Computed values

r2SCAN molecular dynamics predicts that the recoil ejection of HfBr from the surface of amorphous HfO2 with 6.7 OH per nm², then modified (OH replaced by Br: 0.8 per nm²) (kick along the outward normal to the group HfBr as a whole, which has 6 Hf-O bonds to the surface and whose Hf lies 2.37 Å below the highest atom, 1.19 nm² cell at 0 K, one trajectory after a recoil of 15.79 eV, the departing fragment being the kicked atoms with any ligands that hung on them, less any that have broken away) (remark: may be off, as the trajectory didn't conserve energy well; a learned potential made the glass) has a rise of the leaving fragment at t = 16.3 fs of 0.55 Å, a rise of the leaving fragment at t = 32.8 fs of 1.04 Å, a rise of the leaving fragment at t = 50.8 fs of 1.53 Å, a rise of the leaving fragment at t = 70.3 fs of 2.02 Å, a rise of the leaving fragment at t = 91.3 fs of 2.52 Å and a rise of the leaving fragment at t = 118.3 fs of 3.01 Å.